Calculated properties

r2SCAN+rVV10 run on monoclinic Y₆SnSi₂Te₃ (space group No. 12) finished: Si 3p electron count per atom (filled states) = 3.3, Si 3p-band center vs. EF (occupied states) = -1.39 eV, Te 5s electron count per atom (filled states) = 1.7, Te 5s-band center vs. EF (occupied states) = -11.82 eV, Te 5p electron count per atom (filled states) = 4.6, Te 5p-band center vs. EF (occupied states) = -3.47 eV
r2SCAN run on La12Zn5In (space group Immm) finished: Zn–Zn nearest-neighbor distance = 2.59 Å, NN La–Zn separation = 3.02 Å, NN La–In separation = 3.41 Å
r2SCAN+rVV10 run on C6H6Br2 (space group P3221) finished: density of states effective mass for electrons = 10 mₑ, CB effective density of states at 300 K = 8.5e+20 cm⁻³, energy separation to the next conduction band = 0.00 eV, effective hole mass = 7.4 mₑ, valence band DOS mass = 11 mₑ, hole effective density of states (Nv) at 300 K = 8.6e+20 cm⁻³
HSE06 run on rhombohedral CaIr(BO₃)₂ (space group No. 148) finished: highest Ir on-site moment magnitude within atom-centered spheres = 0.54 Bohr magnetons
r2SCAN+rVV10 run on monoclinic Ag₂TiTe₃ (space group No. 12) finished: single-crystal elastic constant C11 = 85.8 GPa, single-crystal elastic constant C12 = 33.3 GPa, single-crystal elastic constant C13 = 20.2 GPa, single-crystal elastic constant C22 = 71.6 GPa, single-crystal elastic constant C23 = 32.9 GPa, single-crystal elastic constant C33 = 66.6 GPa
r2SCAN run on tetragonal SrLa₄Ag₅ (space group No. 123) finished: CIELAB lightness = 77, CIELAB a* (+ red, − green) = -5, CIELAB b* = 9, C*ab = 10
r2SCAN run on Cd2ZnSnF8 (space group Cmmm) finished: ΔE_hull = 74 meV atom⁻¹, cohesion energy = 3.58 eV atom⁻¹, density ρ = 5.18 g/cm³, formation energy with SOC = -2.417 eV atom⁻¹
r2SCAN run on tetragonal Rh₂Ir₃ (space group No. 139) finished: volume = 14 Å³ per atom